First-principles data

HSE06 gives AlBaGaS4 (P4/nbm) an optical dielectric constant of 4.28, a real part of the refractive index of 2.07, a linear birefringence of 0.125, a below-bandgap Fresnel reflectance of 0.121 and an αel of 22.2 Å³ per formula unit.

r²SCAN predicts that ordered Mg0.125Cd0.875O (P3m1) has a √⟨u²⟩ per Cartesian component for Mg at 298 K of 0.098 angstrom, a √⟨u²⟩ per Cartesian component for Cd at 298 K of 0.115 angstrom and a √⟨u²⟩ per Cartesian component for O at 298 K of 0.112 angstrom.

r²SCAN predicts that CaGd2O4 (Fd-3m) has a volume per atom of 16.5 Å^3/atom.

r2SCAN+SOC predicts that conduction electrons in InIrRuTi (F-43m) (remark: The undoped crystal's own electrons and holes change the coefficient by 10 μV/K or more up to 10²¹ per cm³ at 300 K, up to 10²¹ at 600 K and up to 10²¹ at 900 K, and the second set's often at heavier doping and lower temperature too. Those values, of which some even have their sign reversed, hang on the overlap, and on giving electrons and holes the same relaxation time. HSE06 gives these bands a gap of 0.26 eV) has a thermoelectric power at 300 K and a carrier density of 1e+18 cm⁻³ of -28 uV/K, a thermoelectric power at 300 K and a carrier density of 1e+19 cm⁻³ of -32 uV/K, a thermoelectric power at 300 K and a carrier density of 1e+20 cm⁻³ of -57 uV/K and a thermoelectric power at 300 K and a carrier density of 1e+21 cm⁻³ of -67 uV/K.

r²SCAN gives PdYZn (Pnma) a Drude plasma frequency in the a direction of 4.2 eV, a b-axis plasma energy of 5.1 eV and a Drude plasma energy ħω_p in the c direction of 2.7 eV.

r2SCAN+SOC predicts that electrons in Mg3BN3 (P63/mmc) has a thermoelectric power at 600 K and a carrier density of 1e+18 cm⁻³ of -456 uV/K, a thermoelectric power at 600 K and a carrier density of 1e+19 cm⁻³ of -262 uV/K and a thermoelectric power at 600 K and a carrier density of 1e+20 cm⁻³ of -92 uV/K.

r²SCAN gives O4Pb2Sn (P42/mbc) a mean on-site interatomic force constant (IFC) for Pb of 161 N/m, a mean on-site interatomic force constant (IFC) for Sn of 391 N/m and a mean on-site interatomic force constant (IFC) for O of 174 N/m.

r²SCAN predicts that Ga2GeS (I-42d) (at 600 K) has a κL of 4.3 W m-1 K-1, an isotopically pure lattice thermal conductivity of 4.3 W m-1 K-1, a phonon thermal conductivity κph in grains of size 100 nm of 2.8 W m-1 K-1, a lattice thermal diffusivity αL of 2.3 mm²/s, a heat capacity at constant volume (Cv) of 1.84 MJ/(m³ K) and a heat-capacity-weighted phonon–phonon linewidth in per cent of frequency of 3.6.

r2SCAN+SOC gives Ag3CuIn4Te8 (P-4) (remark: The undoped crystal's own electrons and holes change the coefficient by 10 μV/K or more up to 10¹⁸ per cm³ at 600 K and up to 10¹⁹ at 900 K, and the second set's often at heavier doping and lower temperature too. Those values, of which some even have their sign reversed, hang on the gap, and on giving electrons and holes the same relaxation time. r2SCAN usually makes a gap too narrow. HSE06 gives these bands a gap of 0.77 eV) a 300 K conductivity-to-relaxation-time ratio (undoped) of 0.0013 ×10¹⁸ per Ω m s, a 600 K conductivity-to-relaxation-time ratio (undoped) of 0.096 ×10¹⁸ per Ω m s and a 900 K conductivity-to-relaxation-time ratio (undoped) of 0.48 ×10¹⁸ per Ω m s.

r2SCAN+rVV10 predicts that CuH12N2O6Sn (P-1) has an ω_max of 3587 cm⁻¹, a frequency of the uppermost LO branch as q → 0 of 3586 cm⁻¹, a mean phonon frequency of 1116 cm⁻¹, a Debye temp. (from avg. phonon frequency) of 2141 K, a largest frequency gap in the phonon band structure of 1571 cm⁻¹ and an energy of zero-point lattice vibrations of 207.5 meV per atom.

r²SCAN predicts that I6O18Rb2Sn (R-3) has an ω_max of 834 cm⁻¹, a frequency of the uppermost LO branch as q → 0 of 834 cm⁻¹, a mean phonon frequency of 328 cm⁻¹, a Debye temp. (from avg. phonon frequency) of 629 K, a largest frequency gap in the phonon band structure of 186 cm⁻¹ and an energy of zero-point lattice vibrations of 60.9 meV per atom.

r²SCAN predicts that BiLuO2 (R-3m) has an E_form of -2.57 eV per atom.

r2SCAN+U and HSE06 predicts that F5FeY (C2/c) has an optical dielectric constant of 2.14, an ionic contribution to the dielectric constant of 5.19, a real part of the refractive index of 1.46, a linear birefringence of 0.013, a below-bandgap Fresnel reflectance of 0.035 and an αel of 6.91 Å³ per formula unit.

HSE06+SOC predicts that electrons in Lu(SeO3)F (P21/m) has a maximum PF/τ at 300 K of 6.1 ×10¹⁰ W/(m K² s), a maximum PF/τ at 600 K of 16 ×10¹⁰ W/(m K² s) and a maximum PF/τ at 900 K of 26 ×10¹⁰ W/(m K² s).

r2SCAN+rVV10 predicts that MgSb (Pbca) has a mean on-site interatomic force constant (IFC) for Mg of 64 N/m and a mean on-site interatomic force constant (IFC) for Sb of 104 N/m.

r2SCAN+SOC predicts that holes in ScTiTaO6 (P42nm) has a thermoelectric power at 600 K and a carrier density of 1e+18 cm⁻³ of 674 uV/K, a thermoelectric power at 600 K and a carrier density of 1e+19 cm⁻³ of 476 uV/K, a thermoelectric power at 600 K and a carrier density of 1e+20 cm⁻³ of 280 uV/K and a thermoelectric power at 600 K and a carrier density of 1e+21 cm⁻³ of 108 uV/K.

r2SCAN+rVV10 gives beta-Cl3Tc (for T = 300 K) a frequency at which the normalised accumulated lattice thermal conductivity reaches 50% of 52 cm⁻¹ and a frequency at which the normalised accumulated lattice thermal conductivity reaches 90% of 115 cm⁻¹.

r2SCAN+rVV10 predicts that BiIn (P4/nmm) has a √⟨u²⟩ per Cartesian component for In at 298 K of 0.145 angstrom and a √⟨u²⟩ per Cartesian component for Bi at 298 K of 0.143 angstrom.

r²SCAN predicts that BCeS3 (Pna21) (for T = 600 K) has a κL ∥ a (within one 100 nm grain) of 0.53 W m-1 K-1, a κL ∥ b (within one 100 nm grain) of 0.62 W m-1 K-1 and a lattice contribution to the thermal conductivity along c within one grain of size 100 nm of 0.89 W m-1 K-1.

r2SCAN+rVV10 gives K3S4Ta (Pnma) a constant-volume specific heat capacity at 298 K of 0.433 J g⁻¹ K⁻¹.

r²SCAN predicts that Rh3InSnSe2 (R-3m) has an E_form of -0.49 eV per atom.

r2SCAN and r2SCAN+rVV10 gives CdAlSbSe (R3m) (remark: signs depend on the cell's orientation) an ionic contribution to the electro-optic coefficient r51 of -0.30 pm/V, an ionic contribution to the electro-optic coefficient r22 of 0.03 pm/V, an ionic contribution to the electro-optic coefficient r13 of -0.13 pm/V and an ionic contribution to the electro-optic coefficient r33 of -0.79 pm/V.

r²SCAN predicts that beta1-NiZn (P4/mmm) has an ω_max of 278 cm⁻¹, a mean phonon frequency of 183 cm⁻¹, a Debye temp. (from avg. phonon frequency) of 352 K, a largest frequency gap in the phonon band structure of 0 cm⁻¹, an energy of zero-point lattice vibrations of 34.1 meV per atom and a constant-volume specific heat capacity at 298 K of 0.375 J g⁻¹ K⁻¹.

r²SCAN gives AsGdOZn (P4/nmm) (for T = 300 K) a median heat-carrier speed in the least thermally conductive direction of 1.8 km/s and a median lifetime of phonons carrying heat along the worst-conducting direction of 36 ps.